First-principles data

UAgBr<sub>5</sub> (C2/c, no. 15) was studied in r2SCAN+rVV10, where its depth of the other spin channel's band edge below the valence band maximum equals 0.73 eV and its CBM offset between the two spin channels equals 0.78 eV.
Within r2SCAN+rVV10, C<sub>18</sub>H<sub>15</sub>FO (Pc, no. 7) is found to have an elastic constant C<sub>46</sub> of -1.4 GPa.